Crystal & Symmetry & Case & Functional & Mean CLTE, 300 K to 1600 K (MD, universal potential) [ppm/K] \\
\hline
PdCrO2 & R-3m & temperature: 1600 & PET-OMat, by classical dynamics & 11.3 \\